Simulation summary

According to r²SCAN+SOC, ditungsten nitride (W₂N) in Pmmn, no. 59 has a ΔHf of -0.17 eV/atom. As measured, W2N (face-centred cubic, Fm-3m) has a formation enthalpy of -17.2 kcal/mol. At the PET-OMAD-S (machine-learned potential) level, VW in Fd-3m shows a ΔHf of -0.08 eV/atom. At the PET-MAD-S 1.6+D3(BJ) (machine-learned potential) level, RuHfI₄Br₂ in C2/m, no. 12 shows a ΔHf of -1.11 eV/atom. According to PET-OMat-S (machine-learned potential), Al₂In₂AsSb₃ in Pmm2, no. 25 has a ΔHf of -0.16 eV/atom. According to HSE06, AlCa₂C₄ in I4/mmm, no. 139 (remark: doubtful: it includes the strain energy of another functional's geometry) has a ΔHf of 1.61 eV/atom. According to PET-OMat-S (machine-learned potential), SnCSi₆ in Pmm2, no. 25 has a ΔHf of 0.25 eV/atom. At the GGA-PBEsol level, Rb₂SeCl₄IBr in I4mm, no. 107 shows a ΔHf of -1.12 eV/atom. At the GGA-PBEsol level, Pb4Cd2S3Se3 in C2/m shows a ΔHf of -0.52 eV/atom.